Within DFT (PBEsol), ZnPd2In (P63/mmc) is found to have an energy difference ΔE with respect to the Fm-3m phase of 157.2 meV atom⁻¹.

Nb4Pb3 (I4/mmm) was studied in r2SCAN meta-GGA, where its density of states within about 0.2 eV of the Fermi energy equals 0.657 states/eV per atom.

Ni2FeTaO6 (R3) was studied in r2SCAN meta-GGA (remark: doubtful), where its electron band mass equals 5.50 mₑ.

Tb3ZrP4 (Cmmm) was studied in DFT (PBEsol), where its volumetric mass density equals 7.017 g cm⁻³, its mean NN distance equals 2.705 angstrom, its unit-cell edge length a equals 7.763 angstrom, its unit cell dimension b equals 10.94 angstrom, its length of lattice vector c equals 3.858 angstrom and its average P-site bond length (6 nearest neighbors) equals 2.736 angstrom.

Ta4TiAl3 (Fmmm) (on the lattice of Zr4TiAl3) was studied in optPBE-vdW, where its calculated energy band gap equals 0.00 eV.

C12H8N2S4 (P-1) was studied in rVV10, where its heat of formation equals 0.00 eV atom⁻¹.

MgHgSn2As4 (I-4) was studied in DFT (PBEsol), where its heat of formation equals -0.13 eV atom⁻¹.

Nb5Se4 (I4/m) was studied in r2SCAN meta-GGA, where its atomic volume equals 19.0 A^3/atom.

Within HSE06 hybrid DFT, Li2CdSiSe4 (I-42m) is found to have a calculated energy band gap of 2.83 eV.

Ag4CuCl5 (R3m) (+2.4% biaxial strain in the (0001) plane) was studied in r2SCAN meta-GGA, where its atomic volume equals 24.9 A^3/atom.

SiP2O6F2 (P-3) ((0001) plane strained biaxially by -0.75%) was studied in HLE16 (remark: doubtful), where its directional harmonic mean hole mass ⟨1/mh*⟩⁻¹ equals 3.427 mₑ.

wurtzite beryllium selenide was studied in r2SCAN meta-GGA, where its atomic volume equals 17.3 A^3/atom.

Within rVV10, C16H11ISe (P1) is found to have an atomic volume of 11.5 A^3/atom.

Within TASK, Sc2ZrPd (P4/mmm) ((001) plane strained biaxially by +0.5%) (remark: doubtful: the average over energy may be far from the value at the Fermi level itself, and can even change the other way) is found to have a density of states within about 0.2 eV of the Fermi energy of 0.994 states/eV per atom.

BaNiGe2 (R-3m) was studied in DFT (PBEsol), where its atomic volume equals 21.4 A^3/atom.

Rh3Au (Pm-3m) was studied in DFT (PBEsol), where its bulk modulus K equals 257 GPa.